Calculated properties

| Compound | System | Theory | Si–O(ligand) distance [angstrom] | Length of the Si–O(H) bond [angstrom] |
|---|---|---|---|---|
| [Si(H2SiO4)(H3SiO4)(OH)2]⁻(aq) | tetrahedral, singlet, ligand bound by 2 O, protonated at O ×5; ligand, in any protonation state: silicate | B3LYP-D4/C-PCM with no outer waters | 1.621 | 1.638 |